First-principles data

Compound	Case	Method	Remark	Result
amorphous multicomponent oxide with In, Ga and Zn cations in a mole ratio of 4:2:3	In atom (bonded to 5 O; 3.47 Å from the defect) at an O vacancy (charge +2; the missing O was bonded to 1 In, 1 Ga and 1 Zn; nearest metals In at 2.3 Å, Zn at 2.7 Å, Zn at 2.7 Å, Ga at 3.2 Å and Ga at 3.4 Å)	HSE06 on r²SCAN geometries	such values missed their lab check, which had only other elements; a learned potential made the glass; includes a lasting rearrangement of the glass; the sign means little, as η is near 1	indium-115 quadrupolar coupling C_Q 204 MHz
amorphous In-Ga-Zn oxide (In:Ga:Zn = 2:1:1)	In atom (with a share of the trapped electrons; neighbours O at 2.10, 2.10, 2.21, 2.32 and 2.33 Å; nearest metal In at 2.89 Å; 2.29 Å from the defect) at an O vacancy (charge 0; the missing O was bonded to 3 In and 1 Zn; nearest metals In at 1.8 Å, Zn at 2.1 Å, In at 2.3 Å, In at 2.3 Å and Ga at 3.3 Å)	HSE06 on r²SCAN geometries	such values missed their lab check, which had only other elements; a learned potential made the glass	indium-115 quadrupolar coupling C_Q 205 MHz; asymmetry parameter η of the electric field gradient tensor 0.74
amorphous multicomponent oxide with In, Ga and Zn cations in a mole ratio of 2:3:1	In atom (with a share of the trapped electrons; neighbours O at 2.17, 2.21, 2.22, 2.23 and 2.30 Å; nearest metal Ga at 2.84 Å; 1.88 Å from the defect) at an O vacancy (charge 0; the missing O was bonded to 1 In and 2 Ga; nearest metals Ga at 1.5 Å, In at 1.9 Å, Ga at 2.4 Å, Ga at 3.3 Å and Ga at 3.7 Å)	LAK on r²SCAN geometries	such values missed their lab check, which had only other elements; a learned potential made the glass; the sign means little, as η is near 1	indium-115 quadrupolar coupling C_Q -98 MHz; asymmetry parameter η of the electric field gradient tensor 0.99
amorphous In-Ga-Zn oxide (In:Ga:Zn = 3:2:1)	In atom (bonded to 6 O; to 5 O without the defect; 3.76 Å from the defect) at interstitial H (charge -1; as a hydroxyl; nearest metals Ga at 2.4 Å, In at 2.8 Å, Zn at 2.9 Å, Zn at 3.0 Å and Ga at 3.6 Å)	LAK on r²SCAN geometries	such values missed their lab check, which had only other elements; a learned potential made the glass; it may ionize in a larger cell; metals trap two of the electrons, and in HSE06 such forms are almost never as stable as charge +1; includes a lasting rearrangement of the glass	indium-115 quadrupolar coupling C_Q -174 MHz
amorphous multicomponent oxide with In, Ga and Zn cations in a mole ratio of 3:1:1	In atom (bonded to 6 O; 2.58 Å from the defect) at interstitial H (charge -1; as a hydroxyl; nearest metals Ga at 2.5 Å, In at 2.6 Å, In at 2.6 Å, Ga at 2.6 Å and In at 3.1 Å)	r²SCAN	such values missed their lab check, which had only other elements; a learned potential made the glass; metals trap two of the electrons, and in HSE06 such forms are almost never as stable as charge +1	indium-115 quadrupolar coupling C_Q -211 MHz; asymmetry parameter η of the electric field gradient tensor 0.24
amorphous indium-zinc oxide (1:2 In:Zn)	In atom (bonded to 6 O; 3.30 Å from the defect) at interstitial H (charge -1; as H on metal; nearest metals Zn at 1.6 Å, Zn at 1.7 Å, Zn at 3.2 Å, Zn at 3.2 Å and Zn at 3.2 Å)	HSE06 on r²SCAN geometries	such values missed their lab check, which had only other elements; a learned potential made the glass; usually not the lowest form at this charge	indium-115 quadrupolar coupling C_Q 129 MHz
amorphous In₂O₃ (a-In₂O₃)	In atom (bonded to 5 O; 3.96 Å from the defect) at an O vacancy holding one H (charge -1; as H on metal; the missing O was bonded to 4 In; nearest metals In at 1.9 Å, In at 2.2 Å, In at 2.4 Å, In at 2.4 Å and In at 3.4 Å)	r²SCAN	such values missed their lab check, which had only other elements; a learned potential made the glass; it may ionize in a larger cell; metals trap two of the electrons, and in HSE06 such forms are almost never as stable as charge +1; includes a lasting rearrangement of the glass	indium-115 quadrupolar coupling C_Q -252 MHz; asymmetry parameter η of the electric field gradient tensor 0.55
amorphous multicomponent oxide with In, Ga and Zn cations in a mole ratio of 2:1:2	In atom (with a share of the trapped electrons; neighbours O at 2.10, 2.15, 2.32 and 2.49 Å; nearest metal Zn at 2.54 Å; 1.97 Å from the defect) at an O vacancy with one H 2.2 Å away (charge -1; as H on metal; the missing O was bonded to 2 In and 1 Zn; the metals nearest to the vacant site are Zn at 1.7 Å, In at 2.0 Å, In at 2.4 Å, Zn at 2.9 Å and Ga at 3.5 Å)	LAK on r²SCAN geometries	such values missed their lab check, which had only other elements; a learned potential made the glass; metals trap two of the electrons, and in HSE06 such forms are almost never as stable as charge +1	indium-115 quadrupolar coupling C_Q -462 MHz; asymmetry parameter η of the electric field gradient tensor 0.42
amorphous multicomponent oxide with In, Ga and Zn cations in a mole ratio of 1:1:2	In atom (bonded to 6 O; 3.15 Å from the defect) at an O vacancy holding two H (charge 0; as two H on metals; the missing O was bonded to 1 Ga and 2 Zn; nearest metals Ga at 1.9 Å, Zn at 1.9 Å, Zn at 2.1 Å, Zn at 3.1 Å and Ga at 3.3 Å)	HSE06 on r²SCAN geometries	such values missed their lab check, which had only other elements; a learned potential made the glass; the sign means little, as η is near 1	indium-115 quadrupolar coupling C_Q 140 MHz
amorphous indium-zinc oxide (5:1 In:Zn)	In atom (bonded to 5 O; to 6 O without the defect; 2.36 Å from the defect) at an O vacancy (charge +2; the missing O was bonded to 4 In; nearest metals In at 2.4 Å, In at 2.4 Å, In at 2.5 Å, In at 2.6 Å and Zn at 3.7 Å)	HSE06 on r²SCAN geometries	such values missed their lab check, which had only other elements; a learned potential made the glass	indium-115 quadrupolar coupling C_Q 297 MHz
amorphous multicomponent oxide with In, Ga and Zn cations in a mole ratio of 1:2:1	In atom (bonded to 5 O; 2.76 Å from the defect) at interstitial H (charge -1; as a hydroxyl; nearest metals Zn at 2.3 Å, Ga at 2.6 Å, In at 2.7 Å, In at 2.7 Å and In at 2.8 Å)	LAK on r²SCAN geometries	such values missed their lab check, which had only other elements; a learned potential made the glass; metals trap two of the electrons, and in HSE06 such forms are almost never as stable as charge +1; includes a lasting rearrangement of the glass; the sign means little, as η is near 1	indium-115 quadrupolar coupling C_Q -254 MHz
amorphous indium-zinc oxide (1:1 In:Zn)	In atom (bonded to 5 O; 3.45 Å from the defect) at an O vacancy holding one H (charge +1; as H on metal; the missing O was bonded to 1 In and 2 Zn; nearest metals Zn at 1.8 Å, Zn at 1.9 Å, In at 2.4 Å, In at 3.4 Å and Zn at 3.5 Å)	LAK on r²SCAN geometries	such values missed their lab check, which had only other elements; a learned potential made the glass	indium-115 quadrupolar coupling C_Q -138 MHz
amorphous indium-gallium oxide (1:5 In:Ga)	In atom (bonded to 5 O and 1 H; to 5 O without the defect; 2.34 Å from the defect) at interstitial H (charge -1; as H on metal; nearest metals Ga at 1.6 Å, In at 2.3 Å, Ga at 3.0 Å, In at 3.1 Å and Ga at 3.2 Å)	HSE06 on r²SCAN geometries	such values missed their lab check, which had only other elements; a learned potential made the glass; usually not the lowest form at this charge	indium-115 quadrupolar coupling C_Q 137 MHz
amorphous multicomponent oxide with In, Ga and Zn cations in a mole ratio of 4:1:1	In atom (bonded to 6 O at 2.09 to 2.45 Å), defect-free quenched configuration #5	HSE06 on r²SCAN geometries	such values missed their lab check, which had only other elements; a learned potential made the glass	indium-115 quadrupolar coupling C_Q -221 MHz
amorphous indium-gallium oxide (1:1 In:Ga)	In atom (with a share of the trapped electrons; neighbours O at 2.18, 2.19, 2.22, 2.31 and 2.49 Å; nearest metal Ga at 2.79 Å; 4.82 Å from the defect) at an O vacancy holding one H (charge -1; as H on metal; the missing O was bonded to 1 In and 2 Ga; nearest metals Ga at 1.7 Å, In at 2.0 Å, Ga at 3.0 Å, Ga at 3.5 Å and Ga at 3.5 Å)	r²SCAN	such values missed their lab check, which had only other elements; a learned potential made the glass; it may ionize in a larger cell; metals trap two of the electrons, and in HSE06 such forms are almost never as stable as charge +1; includes a lasting rearrangement of the glass	indium-115 quadrupolar coupling C_Q -190 MHz; asymmetry parameter η of the electric field gradient tensor 0.60
amorphous indium-gallium oxide (2:1 In:Ga)	In atom (bonded to 5 O at 2.07 to 2.23 Å), defect-free quenched configuration #8	r²SCAN	such values missed their lab check, which had only other elements; a learned potential made the glass; the sign means little, as η is near 1	indium-115 quadrupolar coupling C_Q 146 MHz; asymmetry parameter η of the electric field gradient tensor 0.96
amorphous multicomponent oxide with In, Ga and Zn cations in a mole ratio of 1:3:2	In atom (bonded to 5 O at 2.05 to 2.34 Å), defect-free quenched configuration #6	r²SCAN	such values missed their lab check, which had only other elements; a learned potential made the glass	indium-115 quadrupolar coupling C_Q -247 MHz; asymmetry parameter η of the electric field gradient tensor 0.81
amorphous multicomponent oxide with In, Ga and Zn cations in a mole ratio of 2:1:3	In atom (neighbours O at 2.08, 2.25, 2.26, 2.27 and 2.29 Å; H at 1.97 Å; nearest metal Zn at 2.91 Å; 1.97 Å from the defect) at an O vacancy holding one H (charge -1; as H on metal; the missing O was bonded to 3 In and 1 Zn; nearest metals In at 2.0 Å, In at 2.1 Å, Zn at 2.4 Å, Zn at 3.2 Å and Zn at 3.2 Å)	r²SCAN	such values missed their lab check, which had only other elements; a learned potential made the glass; it may ionize in a larger cell; metals trap two of the electrons, and in HSE06 such forms are almost never as stable as charge +1; includes a lasting rearrangement of the glass	indium-115 quadrupolar coupling C_Q -149 MHz; asymmetry parameter η of the electric field gradient tensor 0.28
amorphous indium-gallium oxide (3:1 In:Ga)	In atom (bonded to 6 O; 2.41 Å from the defect) at interstitial H (charge +1; as a hydroxyl; nearest metals In at 2.4 Å, In at 2.4 Å, In at 2.8 Å, In at 2.9 Å and In at 2.9 Å)	HSE06 on r²SCAN geometries	such values missed their lab check, which had only other elements; a learned potential made the glass	indium-115 quadrupolar coupling C_Q 217 MHz
amorphous indium-gallium oxide (1:2 In:Ga)	In atom (bonded to 6 O; 2.95 Å from the defect) at interstitial H (charge +1; as a hydroxyl; nearest metals Ga at 2.4 Å, In at 2.6 Å, In at 2.7 Å, In at 2.9 Å and Ga at 3.1 Å)	HSE06 on r²SCAN geometries	such values missed their lab check, which had only other elements; a learned potential made the glass; the sign means little, as η is near 1	indium-115 quadrupolar coupling C_Q 154 MHz
amorphous InGaZnO4 of low density (5.53 g/cm³)	In atom (bonded to 5 O and 1 H; to 5 O without the defect; 2.11 Å from the defect) at an O vacancy holding two H (charge 0; as two H on metals; the missing O was bonded to 3 In and 1 Ga; nearest metals Ga at 1.9 Å, In at 2.3 Å, In at 2.4 Å, In at 2.8 Å and Zn at 3.3 Å)	r²SCAN	such values missed their lab check, which had only other elements; a learned potential made the glass; includes a lasting rearrangement of the glass	indium-115 quadrupolar coupling C_Q 272 MHz; asymmetry parameter η of the electric field gradient tensor 0.60
amorphous multicomponent oxide with In, Ga and Zn cations in a mole ratio of 10:1:1	In atom (neighbours O at 2.10, 2.14, 2.14 and 2.21 Å; H at 1.80 Å; nearest metal In at 3.32 Å; 1.8 Å from the defect) at an O vacancy with one H 3.1 Å away (charge -1; as H on metal; the missing O was bonded to 4 In; the metals nearest to the vacant site are In at 1.7 Å, In at 1.9 Å, In at 2.2 Å, In at 3.1 Å and In at 3.7 Å)	LAK on r²SCAN geometries	such values missed their lab check, which had only other elements; a learned potential made the glass; it may ionize in a larger cell; metals trap two of the electrons, and in HSE06 such forms are almost never as stable as charge +1	indium-115 quadrupolar coupling C_Q -156 MHz; asymmetry parameter η of the electric field gradient tensor 0.75
amorphous indium-zinc oxide (1:3 In:Zn)	In atom (bonded to 5 O; 2.91 Å from the defect) at interstitial H (charge +1; as a hydroxyl; nearest metals Zn at 2.3 Å, Zn at 2.5 Å, In at 2.6 Å, In at 2.9 Å and Zn at 2.9 Å)	r²SCAN	such values missed their lab check, which had only other elements; a learned potential made the glass; includes a lasting rearrangement of the glass	indium-115 quadrupolar coupling C_Q 245 MHz; asymmetry parameter η of the electric field gradient tensor 0.59
amorphous indium-zinc oxide (2:1 In:Zn)	In atom (bonded to 5 O at 2.11 to 2.30 Å), defect-free quenched configuration #4	r²SCAN	such values missed their lab check, which had only other elements; a learned potential made the glass; the sign means little, as η is near 1	indium-115 quadrupolar coupling C_Q 233 MHz; asymmetry parameter η of the electric field gradient tensor 0.96